Calculated properties

With transition-state theory on HSE06-D3(BJ)//r2SCAN+rVV10 with a CCSD(T) cluster correction, we obtain for the etch step (*N)2(*NH)SiF + HF(g) → (*N)2SiF2···*NH2 (HF adding across the Si-N back bond (to *NH); biaxially strained by -2%) on NH2/NH-terminated β-Si3N4(0001) (6.0 NH2/nm², 6.0 NH/nm²) (1.44 nm² cell) (remark: r2SCAN+rVV10 missed its lab check on barriers; a lower path may exist) a log10 of the rate constant in s⁻¹ for reaction from the adsorbed state at 25 °C of -16.7, a log10 of the rate constant in s⁻¹ for reaction from the adsorbed state at 250 °C of -4.1 and a log10 of the rate constant in s⁻¹ for reaction from the adsorbed state at 600 °C of 2.6. Calculations on the reaction GaMe3 → GaMe2* + Me* (dissociative adsorption) on bare α-quartz SiO2(0001), closed by siloxane bridges (1.44 nm² cell) with transition-state theory on rev-vdW-DF2//r2SCAN+rVV10 (remark: r2SCAN+rVV10 missed its lab check on barriers; may be largely strain) yield a log10 of the rate constant (s⁻¹) for reaction from the adsorbed state at 300 °C of -14.4 and a log10 of the rate constant (s⁻¹) for reaction from the adsorbed state at 400 °C of -10.6.